Simulation summary

Calculations on Al₂Mg₂Ca (space group I4/mmm, tetragonal) with PET-OMat-S (machine-learned potential) yield a lowest optical phonon frequency at Γ (imaginary shown as negative) of 122.7 1/cm.

With HSE06, we obtain for AuPt₂Mg₃ (space group P4/mmm, tetragonal) (+1.5% biaxial strain in the (110) plane) a lowest optical phonon frequency at Γ (imaginary shown as negative) of 53.36 1/cm.

With r2SCAN+rVV10, we obtain for VMoTe₄ (space group P6̄m2, hexagonal) (-4.5% uniaxial strain along [1-100], other dimensions held) a lowest optical phonon frequency at Γ (imaginary shown as negative) of 24.20 1/cm.

With PET-OMat-S (machine-learned potential), we obtain for SnLu₄C₂P (space group P6̄m2, hexagonal) a lowest optical phonon frequency at Γ (imaginary shown as negative) of 43.71 1/cm.

With rVV10, we obtain for WTaSe₂Te₂ (space group P3m1, trigonal) (-1% biaxial strain in the (0001) plane) a lowest optical phonon frequency at Γ (imaginary shown as negative) of 18.38 1/cm.

With PBEsol, we obtain for Rh₂Mo (space group P6₃/mmc, hexagonal) a lowest optical phonon frequency at Γ (imaginary shown as negative) of 97.76 1/cm.

Calculations on Zr4BN3 (space group Pm-3m) with PET-OMAD-S (machine-learned potential) yield a lowest optical phonon frequency at Γ (imaginary shown as negative) of 189.5 1/cm.

Calculations on BiCs₂YSeS₃ (space group Pm, monoclinic) with PET-OMAD-S (machine-learned potential) yield a lowest optical phonon frequency at Γ (imaginary shown as negative) of 39.79 1/cm.

With r²SCAN, we obtain for Sn₄SiGe₅ (space group R3m, rhombohedral) (at 1 GPa) a lowest optical phonon frequency at Γ (imaginary shown as negative) of 31.22 1/cm.

Calculations on CuAg₇ (space group Fmmm, orthorhombic) with r²SCAN yield a lowest optical phonon frequency at Γ (imaginary shown as negative) of 60.07 1/cm.

With PBEsol, we obtain for MoPt4 (space group I4/m) (-0.5% biaxial strain in the (001) plane) a lowest optical phonon frequency at Γ (imaginary shown as negative) of 120.7 1/cm.

With r2SCAN+rVV10, we obtain for MoSeTe (space group P3̄m1, trigonal) (on the lattice of ZrSeTe) a lowest optical phonon frequency at Γ (imaginary shown as negative) of 15.74 1/cm.

With r²SCAN, we obtain for B6Sb5P (space group P31m) (+3% shear strain between [11-20] and [0001]) a lowest optical phonon frequency at Γ (imaginary shown as negative) of 103.4 1/cm.

With HSE06, we obtain for Sc₃GeSe₂ (space group Immm, orthorhombic) (-3% uniaxial strain along [100]) a lowest optical phonon frequency at Γ (imaginary shown as negative) of 107.9 1/cm.

Calculations on w-boron monoarsenide with r²SCAN yield a lowest optical phonon frequency at Γ (imaginary shown as negative) of 138.9 1/cm, an orientation-averaged phonon thermal conductivity at room temperature of 1061 W/(m·K), a κ_lat ⊥ c at room temperature of 1145 W/(m·K), a c-axis component of the lattice thermal conductivity tensor at room temperature of 891.1 W/(m·K) and an average lattice thermal conductivity of the isotopically pure crystal at room temperature of 1222 W/(m·K). As measured, BAs (zincblende, F-43m) has a thermal conductivity of 1300 W/(m K) (single crystal, 298 K) and a thermal conductivity of 1300 W/(m K) (single crystal, 298 K, nearly defect-free).

With SevenNet-0 (machine-learned potential), we obtain for In2Al3As3Bi2 (space group Imm2) a lowest optical phonon frequency at Γ (imaginary shown as negative) of 29.27 1/cm.

With PBEsol, we obtain for AuInTe2 (space group P1) a lowest optical phonon frequency at Γ (imaginary shown as negative) of 18.95 1/cm.

Calculations on AlYCO (space group R3̄m, rhombohedral) with PBEsol yield a lowest optical phonon frequency at Γ (imaginary shown as negative) of 105.7 1/cm.

With MACE-MPA-0 (machine-learned potential), we obtain for Ga₂SrBa₂ (space group P3̄m1, trigonal) a lowest optical phonon frequency at Γ (imaginary shown as negative) of 56.36 1/cm.

Calculations on wolframite-type nickel tungsten oxide with PBEsol (remark: not the ground state) yield a lowest optical phonon frequency at Γ (imaginary shown as negative) of 97.85 1/cm.

With CHGNet 0.3.0 (machine-learned potential), we obtain for Pd₂Cl₅F₃ (space group Cm, monoclinic) (-3.6% biaxial strain in the (001) plane) a lowest optical phonon frequency at Γ (imaginary shown as negative) of -49.36 1/cm.

Calculations on Cu₄CoCdO₆ (space group Pmm2, orthorhombic) with PBEsol (remark: not the ground state) yield a lowest optical phonon frequency at Γ (imaginary shown as negative) of 64.97 1/cm.

With PBEsol, we obtain for Ti2Rh4Ni2B (space group I4/mmm) a lowest optical phonon frequency at Γ (imaginary shown as negative) of 80.33 1/cm.

With r²SCAN, we obtain for Al₅P₂As₃ (space group I4̄m2, tetragonal) (-2% biaxial strain in the (110) plane) a lowest optical phonon frequency at Γ (imaginary shown as negative) of 81.43 1/cm, a one-third of the trace of the high-frequency dielectric tensor of 7.819 and a zero-frequency electronic refractive index (directional average) of 2.796.

With r²SCAN, we obtain for ScTaO4 (space group I-4m2) (-2.25% uniaxial strain along [001]) a lowest optical phonon frequency at Γ (imaginary shown as negative) of 98.99 1/cm, an orientation-averaged phonon thermal conductivity at room temperature of 15.08 W/(m·K), a κ_lat ⊥ c at room temperature of 20.25 W/(m·K) and an average lattice thermal conductivity of the isotopically pure crystal at room temperature of 15.09 W/(m·K).

Calculations on CuLuGe (space group P6₃/mmc, hexagonal) with r²SCAN yield a lowest optical phonon frequency at Γ (imaginary shown as negative) of -79.63 1/cm.

With SevenNet-l3i5 (machine-learned potential), we obtain for Ga₂InN₂As (space group P3m1, trigonal) (+1.2% biaxial strain in the (10-10) plane) a lowest optical phonon frequency at Γ (imaginary shown as negative) of 56.31 1/cm.

Calculations on SnHgS2 (space group P3m1) with PBEsol yield a lowest optical phonon frequency at Γ (imaginary shown as negative) of 19.18 1/cm.

Calculations on Sr2AsBr (space group R-3m) (+2.4% biaxial strain in the (0001) plane) with PBEsol yield a lowest optical phonon frequency at Γ (imaginary shown as negative) of 63.15 1/cm, a one-third of the trace of the high-frequency dielectric tensor of 6.008 and a zero-frequency electronic refractive index (directional average) of 2.451.

Calculations on TaNbCo4Al6 (space group I4/mmm) with PBEsol yield a lowest optical phonon frequency at Γ (imaginary shown as negative) of 121.1 1/cm.

Calculations on Bi₄SOSe₂Cl₄ (space group Cm, monoclinic) with r2SCAN+D3(BJ) yield a lowest optical phonon frequency at Γ (imaginary shown as negative) of -37.34 1/cm.

With r2SCAN+D3(BJ), we obtain for SeTe2 (space group P1) (remark: doubtful: the cells may differ in a second way, such as a distortion that only some of them made, so their differences needn't come from the stated change) a lowest optical phonon frequency at Γ (imaginary shown as negative) of 45.91 1/cm.